Simulation summary

ωB97M-V//ωB97X-D3(BJ) run on Pt(PF3)4⁺ → PF3⁺ + Pt(PF3)3 (gas phase) (remark: not checked against measurements) finished: dissociation energy (T = 0 K) = 4.06 eV
ωB97M-V//ωB97X-D3(BJ) run on rearranged BClI2⁺ → BClI + I⁺ (gas phase) (remark: not checked against measurements) finished: dissociation energy (T = 0 K) = 4.32 eV
ωB97M-V//ωB97X-D3(BJ) run on gas-phase release of a singly charged chlorine cation from AlCl2(NC4H8)⁺ to form AlCl(NC4H8), ligand: pyrrolidino (remark: not checked against measurements) finished: dissociation energy (T = 0 K) = 10.11 eV
ωB97M-V//ωB97X-D3(BJ) run on gas-phase formation of PF3⁻ from Fe(PF3)⁻ by loss of atomic Fe (remark: not checked against measurements) finished: dissociation energy (T = 0 K) = 1.21 eV
ωB97M-V//ωB97X-D3(BJ) run on gas-phase dissociation ZrF4(OH2)⁺ (in loosely held pieces) → ZrF3(OH2)⁺ + F (remark: not checked against measurements; DFT may falsely share the charge between the ion's pieces) finished: dissociation energy (T = 0 K) = 1.16 eV
ωB97M-V//ωB97X-D3(BJ) run on gas-phase dissociation ZrCl4(SMe2)⁻ → ZrCl3(SMe2)⁻ + Cl (remark: not checked against measurements; a ground state's spin is unsure) finished: dissociation energy (T = 0 K) = 5.20 eV
ωB97M-V//ωB97X-D3(BJ) run on gas-phase dissociation Si(vinyl)Cl⁺ → Si(vinyl) + Cl⁺ (remark: not checked against measurements) finished: dissociation energy (T = 0 K) = 9.05 eV
ωB97M-V//ωB97X-D3(BJ) run on gas-phase dissociation TaF4(OtBu)⁻ → TaF4 + OtBu⁻ (remark: not checked against measurements) finished: dissociation energy (T = 0 K) = 3.71 eV
ωB97M-V//ωB97X-D3(BJ) run on gas-phase release of a singly charged chlorine cation from PFCl2⁺ to form PFCl (remark: not checked against measurements) finished: dissociation energy (T = 0 K) = 6.34 eV
ωB97M-V//ωB97X-D3(BJ) run on gas-phase dissociation MoCpCl(CO)⁻ → MoCl(CO) + Cp⁻ (remark: not checked against measurements) finished: dissociation energy (T = 0 K) = 3.45 eV
ωB97M-V//ωB97X-D3(BJ) run on gas-phase dissociation Zn(allyl)Me⁺ → ZnMe⁺ + allyl (remark: not checked against measurements) finished: dissociation energy (T = 0 K) = 1.87 eV
ωB97M-V//ωB97X-D3(BJ) run on gas-phase dissociation TaCl5(NHMe2)⁺ (in loosely held pieces) → TaCl4(NHMe2)⁺ + Cl (remark: not checked against measurements) finished: dissociation energy (T = 0 K) = 1.26 eV
ωB97M-V//ωB97X-D3(BJ) run on gas-phase dissociation i-C3F7OCH3⁻ (in loosely held pieces) → CF3CF(O)CF3⁻ + CH3, parent molecule: heptafluoroisopropyl methyl ether (remark: not checked against measurements) finished: dissociation energy (T = 0 K) = 0.11 eV
ωB97M-V//ωB97X-D3(BJ) run on gas-phase elimination of atomic chlorine from WOCl4⁺ yielding WOCl3⁺ (remark: not checked against measurements) finished: dissociation energy (T = 0 K) = 0.53 eV
ωB97M-V//ωB97X-D3(BJ) run on gas-phase dissociation Mo(allyl)3⁺ → Mo(allyl)2 + allyl⁺ (remark: not checked against measurements; a ground state's spin is unsure) finished: dissociation energy (T = 0 K) = 4.32 eV
ωB97M-V//ωB97X-D3(BJ) run on loss of neutral CO from MoCl(CO)4⁻ to form MoCl(CO)3⁻ in the gas phase (remark: not checked against measurements) finished: dissociation energy (T = 0 K) = 0.97 eV